Calculated properties

Q: What does DD-r2SCAN give for S on O's site next to a vacancy of O in monoclinic HfO2 (P21/c) (in its lowest form at each charge) (remark: the supercell may bias an open shell's anisotropy; not checked against measurements)?
A: The minimum eigenvalue of the elastic dipole tensor P(q = +1), electron chemical potential at the VBM (positive for a defect that expands the host) is -3.2 eV, the middle of the three eigenvalues of the elastic dipole P, charge state q = +1, Fermi level pinned at the VBM, P > 0 for expansion is 7.7 eV and the largest eigenvalue of the defect force-dipole tensor at charge +1, with the Fermi level at the valence band edge (positive when the defect expands the lattice) is 13.2 eV.

Task: estimate the hybrid DFT (HSE06) result for S on Si's site next to S on Si's site in diamond cubic Si (Fd-3m) (in its lowest form at each charge).
Answer: lowest principal elastic dipole moment at charge 0 (positive sign: defect expands the lattice) -3.8 eV, middle principal value of the elastic dipole tensor P_ij at q = 0 (positive = expands the crystal) -3.8 eV and elastic dipole tensor, max. principal value (q = 0, > 0 for expansion) 3.7 eV

Q: What does DD-r2SCAN give for the Sc(B) defect in zinc-blende BAs (most favourable atomic arrangement for each defect charge) (remark: not checked against measurements)?
A: The lowest principal elastic dipole moment at charge 0 (positive sign: defect expands the lattice) is 1.2 eV, the middle principal value of the elastic dipole tensor P_ij at q = 0 (positive = expands the crystal) is 24.9 eV and the elastic dipole tensor, max. principal value (q = 0, > 0 for expansion) is 24.9 eV.

Q: What does hybrid DFT (HSE06) give for In on Ga's site next to a vacancy of N in wurtzite GaN (P63mc) (in its lowest form at each charge) (remark: not checked against measurements)?
A: The minimum eigenvalue of the elastic dipole tensor P(q = +1), electron chemical potential at the VBM (positive for a defect that expands the host) is 3.3 eV, the middle of the three eigenvalues of the elastic dipole P, charge state q = +1, Fermi level pinned at the VBM, P > 0 for expansion is 6.7 eV and the largest eigenvalue of the defect force-dipole tensor at charge +1, with the Fermi level at the valence band edge (positive when the defect expands the lattice) is 7.7 eV.